Formula, Case, Method, E_strain [meV/atom], Average in-plane stress (tensile positive) [GPa]
antiperovskite SnCa3O, "(110) in-plane biaxial strain of +1.5%, no out-of-plane cell relaxation", r²SCAN, 4.354, 2.192